Calculated properties

## Ca₅SrO₆ (No. 12), Hᵢ, in the growth that favours it most
r2SCAN with HSE06 band edges results
formation energy with Fermi level at valence band top (charge +1): -1.12 eV
formation energy with Fermi level at valence band top (charge -1): 5.92 eV